Computed values

formula  space group  system  theory  remark  highest zone-center phonon frequency [cm⁻¹]
Au1 Ba1 Cu1  P-6m2  -  PET-OMat-S (machine-learned potential)  without LO-TO splitting  135
ordered Mg0.4Cd0.4Hg0.2Te  R3m  (0001) biaxial strain, ε∥ = -3.6%, ε⊥ = 0  HSE06 hybrid DFT  without LO-TO splitting  299
Al4 Cu5 Hf1  P4/mmm  -  SevenNet-0 (machine-learned potential)  doubtful: it relaxed to a cell whose proportions differ from the given one's by over 8%; without LO-TO splitting  379
As1 In2 O8 Ta1  Cmmm  -  DFT (PBEsol)  without LO-TO splitting  810
B3 C1 W6  Amm2  -  r2SCAN meta-GGA  without LO-TO splitting  588
Al1 K1 Te2  I4/mcm  -  DFT (PBEsol)  without LO-TO splitting  337
B1 Cu6 Y2  Fm-3m  -  SevenNet-l3i5 (machine-learned potential)  without LO-TO splitting  327
Sr2RuAuSi2  P-4m2  -  DFT (PBEsol)  without LO-TO splitting  325
Au3 Se4 Ta1  P-43m  -  DFT-LDA  without LO-TO splitting  237
Mo1 S3  Pbcn  -  r2SCAN meta-GGA  doubtful; without LO-TO splitting  563
F  R-3m  P = 4 GPa  vdW-DF-cx  without LO-TO splitting  944
Al1 Zn3  R-3m  -1.5% isotropic strain within the (0001) plane  PET-OMat-S (machine-learned potential)  without LO-TO splitting  220